PBE0-D3(BJ)//ωB97X-D3(BJ) (ωB97X-V for some structures) run on the product complex of the gas-phase ligand exchange Ru(acac)2(CO)2 + BH3 → RuH(acac)(CO)2 + BH2OC(CH3)(CHC(CH3)(O)), singlet; acac: acetylacetonate (remark: not checked against measurements) finished: relative enthalpy at 298 K (vs. separated reactants) = -195.2 kJ/mol
ωB97M-V//ωB97X-D3(BJ) run on reactant complex (RC) for the ligand-exchange reaction PtF6 + SiH2Cl2 → PtClF5 + SiH2ClF in the gas phase, S = 1 (remark: not checked against measurements; strong spin-orbit coupling is left out) finished: relative enthalpy at 298 K (vs. separated reactants) = -119.9 kJ/mol